Computed values

According to HSE06 on r2SCAN geometries, an In atom (bonded to 5 O; 3.41 Å from the defect) at interstitial H (charge -1; as H on metal; nearest metals Ga at 1.6 Å, In at 2.7 Å, Ga at 2.7 Å, Ga at 2.9 Å and Zn at 2.9 Å) in low-density amorphous InGaZnO$_4$ (5.24 g/cm³) (remark: such values missed their lab check, which had only other elements; a learned potential made the glass; usually not the lowest form at this charge) has a C_Q (e²qQ/h) of ¹¹⁵In of 259 MHz.
At the transition-state theory on r2SCAN+rVV10 level, the reaction [C4H11O3P]* + Ru(PhEt)(Et-chd) → [C4H11O3P]Ru(PhEt)* + Et-chd (Ru(PhEt)(Et-chd) = (1-ethyl-1,4-cyclohexadiene)(ethylbenzene)ruthenium) at a full inhibitor layer of butylphosphonic acid (bound by BuPO3H2 → PC4H10O3* + ½ H2; 5.7 per nm²) on bare Ru(0001) surface (A = 1.57 nm², P = 10 Pa) (remark: not checked against measurements; from a constrained structure, not a true saddle; its electronic state is in doubt; the reference layer relaxed to a lower form; with estimated vibrations) shows a base-10 logarithm of the reactive sticking coefficient, 250 °C of -64.0.
At the transition-state theory with Eckart tunneling on ωB97M-V//ωB97X-D3(BJ) level, SiCl$_4$ + Si$_2$H$_6$ → SiHCl$_3$ + SiH$_3$SiH$_2$Cl (gas-phase ligand exchange) (remark: not checked against measurements) shows a base-10 logarithm of the high-pressure-limit probability of reaction per collision at 100 °C of -30.0, a base-10 logarithm of the high-pressure-limit probability of reaction per collision at 200 °C of -24.6, a base-10 logarithm of the high-pressure-limit probability of reaction per collision at 300 °C of -21.1 and a base-10 logarithm of the high-pressure-limit probability of reaction per collision at 400 °C of -18.7.
At the HSE06-D3(BJ)//r2SCAN+rVV10 level, the reaction Te (adatom) + P (top layer) → Te (top layer) + P (adatom) (an adatom's exchange into the top layer) on InP(110) clean surface (cell cross-section 1.47 nm² parallel to the surface) (remark: not checked against measurements) shows a ΔE$_{rxn}$ of 0.66 eV and a ΔE to the best-site product found of 0.50 eV.
At the transition-state theory on r2SCAN+rVV10 level, the reaction C3H9OSi* + H2 → C3H10OSi + H* at a full inhibitor layer of (dimethylamino)trimethylsilane (bound by SiMe3(NMe2) + H* → SiC3H9* + C2H7N; 3.0 per nm²) on hydroxylated m-ZrO$_2$($\bar{1}$11) with 4.5 bridging OH/nm² (A = 1.33 nm², P = 10 Pa) (remark: this method missed its lab check on layers' densities and losses; a higher saddle may lie on the way; a lower path may exist) shows a log10(r$_{net}$ / s⁻¹) per site at 150 °C, competing reactions neglected of -16.6, a log10(r$_{net}$ / s⁻¹) per site at 250 °C, competing reactions neglected of -11.8, a log10(r$_{net}$ / s⁻¹) per site at 350 °C, competing reactions neglected of -8.6 and a log10(r$_{net}$ / s⁻¹) per site at 450 °C, competing reactions neglected of -6.3.
According to DD-RSH-CAM, the point defect Sn$_\text{C}$ in B$_4$C (tetraboron carbide) (Cm, no. 8) (2a site, CN = 6 (B), d$_{avg}$ = 1.74 Å) has a highest stable charge q of 1 e and a lowest value of q among the stable charge states of -2 e.
At the detailed balance with unit sticking on rev-vdW-DF2 level, RhF$_4$(ads) on Rh(111) (remark: this method missed its lab check on binding energies) shows a log10 of the desorption rate constant in s⁻¹ at 200 °C of -23.8, a log10 of the desorption rate constant in s⁻¹ at 300 °C of -16.6 and a log10 of the desorption rate constant in s⁻¹ at 400 °C of -11.6.
According to DFT (PBEsol), perovskite YAlO3 (stress-free, space group Pnma, pseudocubic axes a ≤ b ≤ c) (remark: not checked against measurements) has a mean octahedron–anion–octahedron bond angle of 151.4 degrees and a max. cell-angle deviation from 90° of 1.8 degrees.
According to r2SCAN+rVV10, the reaction C4H12NOSi* + H* → C4H13NOSi at a full inhibitor layer of bis(dimethylamino)dimethylsilane (bound by SiMe2(NMe2)2 + H* → SiC4H12N* + C2H7N; 2.0 per nm²) on β-Si3N4(0001) with 6.0 OH and 6.0 NH per nm² (1.50 nm² cell) (remark: the slab has a lower form) has a net Bader charge of the reacting Si atom at the TS of 3.11 e, a net Bader charge of the reacting N atom at the TS of -2.06 e, a net Bader charge of the reacting H atom at the TS of 0.45 e and a net Bader charge of the reacting O atom at the TS of -1.55 e.
At the LAK on r2SCAN geometries level, an O atom (bonded to 2 In and 1 Ga at 1.82 to 2.34 Å) in amorphous In-Ga-Zn oxide (In:Ga:Zn = 4:1:1) (defect-free, quenched sample 3) (remark: such values missed their lab check; a learned potential made the glass) shows a ¹⁷O NMR quadrupolar coupling parameter C_Q of -3.57 MHz.
According to hybrid DFT (HSE06), an O vacancy with added Cl near the interface of amorphous SiO2 on amorphous InGaZnO4 (model 2) (0.5 Å into the amorphous InGaZnO4 from interface 1) (remark: one site in one model; includes a wider rearrangement of the stack; not checked against measurements) has an energy required to remove the Cl atom to a free neutral atom at fixed defect charge +1 of 4.28 eV.
At the r2SCAN+rVV10 level, wurtzite ZnO with Mg on 8.33% of the cation sites (stress-free, one quasi-random Zn44Mg4O48 cell, single domain) shows a clamped-ion contribution to the piezoelectric constant e33 of -0.64 C/m2, an e33 (internal-strain contribution) of 1.99 C/m2 and a clamped-ion C33 of 309 GPa.
According to r2SCAN-D4/SMD//B3LYP-D4, Si–N bond scission in aqueous Si(NH$_2$)$_3$-NHSi(CH$_3$)$_3$, a molecular model of SiCN, by H2O with the aid of H$_3$PO$_4$ (3 additional explicit water molecules, 1 M etchant, associative mechanism) (remark: this method missed its lab check) has a Gibbs energy ΔG of the post-reactive complex relative to the reactants at infinite separation (25 °C) of -134.2 kJ mol⁻¹.
At the DFT (LDA) level, Zr-substituted brookite TiO$_2$ (4 Zr replacing Ti per 8 formula units) (a single unstressed quasi-random cell) (remark: the same calculation in r2SCAN+rVV10 missed its lab check; the brookite cell is partly reconstructed; these methods wrongly put other TiO2 phases below rutile; the brookite cell's phonons weren't tested) shows an energy with the rutile phase taken as zero of -97.0 meV per formula unit.
According to DFT (r2SCAN), an O atom (neighbours Zn at 1.94 Å (which has 4 O), Zn at 2.03 Å (4 O), In at 2.10 Å (6 O), Zn at 2.13 Å (4 O)) in non-crystalline In–Ga–Zn oxide with [In]:[Ga]:[Zn] = 2:1:3 (sample 2, generated by quenching, no defect introduced) (remark: not checked against measurements; a learned potential made the glass) has an initial-state contribution to the O 1s binding energy shift from the average over O atoms in the defect-free film of 0.08 eV.
According to transition-state theory on optB88-vdW//r2SCAN+rVV10, the reaction Ru(C6H6)(chd·H)* + H2 → RuH(C6H6)(chd·H)* + H* (with that H on an atom that held the fragment) on methylated amorphous SiO2 (a model of SiOCH), with 2.8 Si-CH3 and 1.4 OH per nm², carrying the product of O-H* + Ru(C6H6)(chd) → O-Ru(C6H6)(chd·H)* (1.45 nm² cell, gas at 10 Pa) (remark: not checked against measurements; a lower path may exist; one patch of a glass that a learned potential made; the slab may have a lower form; with estimated vibrations) has a log10 k$_{fwd}$ (k$_{fwd}$ in s⁻¹, adsorbed reactant) at 250 °C of -1.4.
According to HISS, the point defect N$_\text{O}$ in baddeleyite-type hafnium(IV) oxide (3-fold Hf-coordinated O site, mean distance 2.08 Å, total magnetic moment 0 μB for q = +3 and 1 μB for q = +2, metastable configuration for q = +3) (remark: one charge is never the lowest (negative U); a lower electronic state was found; such values missed their lab check) has a free-to-bound emission linewidth at 0 K (electron capture in charge state +3) of 0.63 eV.
At the ωB97M-V//ωB97X-D3(BJ) level, gaseous Ta(O)H(OiPr)2 (name: hydridodiisopropoxooxotantalum) shows an energy change of the cation on relaxation from the neutral geometry (with rearrangement) of -3.32 eV.
At the r2SCAN+rVV10 level, tetragonal (P42/nmc) ZrO2 with Ca on 3.12% of the cation sites and compensating vacancies on 1.56% of the O sites (clamped to the polar phase's (111) plane at -1% biaxial strain, in its own lowest orientation, one quasi-random Zr31CaO63 cell) shows an effective number of nearest neighbors of Ca of 6.7, an average bond length of Ca of 2.318 Å, an effective number of nearest neighbors of Zr of 6.7, an average bond length of Zr of 2.153 Å, an effective number of nearest neighbors of O of 3.4 and an average bond length of O of 2.157 Å.
At the hybrid DFT (HSE06) level, the point defect O$_\text{N}$ in c-boron nitride (net charge 0, spin state S = 1/2, defect symmetry ~Td) (remark: this charge is never the stable one; may not be the lowest state of this charge; not fully relaxed; the cell is far too small for this state) shows a sum of B atomic spin populations of 0.75 electrons, a sum of N atomic spin populations of 0.23 electrons and a sum of O atomic spin populations of 0.02 electrons.
At the r2SCAN on HSE06 geometries level, the Al$_\text{Si}$-Au$_\text{Si}$ associate in c-elemental silicon (charge -1, spin 1/2, about Cs symmetry, nucleus: Au with 3 Si at 2.36 to 2.40 Å and 1 Al at 2.53 Å, part of the defect, 2.4 Å from the atom with the most spin) shows a spin density integrated over the atom's Voronoi cell of 0.162 electrons.
At the DFT (r2SCAN) level, slip by 1/2[1-10] on (111) in ZnS (zinc monosulfide) (F$\bar{4}$3m, no. 216) (glide set) shows a length of the slip vector, b of 3.812 Å.
At the HSE06 on r2SCAN+rVV10 geometries level, a free-standing (001) film of 6 cation layers cut from tetragonal (P42/nmc) Hf0.5Zr0.5O2 (indexed on a 3.6 × 3.6 × 5.2 Å cell, Hf and Zr in alternate planes, with 1 H2O taken up on each face per 26 Å² cell) (remark: not checked against measurements) shows an energy of the parent bulk crystal relative to the bulk monoclinic (P21/c) phase of 124.3 meV per cation.
At the DFT (LDA) level, wurtzite-type ZnO containing Ge at 4.17% of cation sites and charge-balancing cation vacancies at 4.17% of cation sites (stress-free, Zn$_{44}$Ge$_2$O$_{48}$ SQS supercell, one configuration) (remark: not checked against measurements) shows a static dielectric tensor component ε$_{11}$ = ε$_{22}$ at constant strain (3 ∥ c) of 9.48 and an ε$_{33}$^S (static) of 10.90.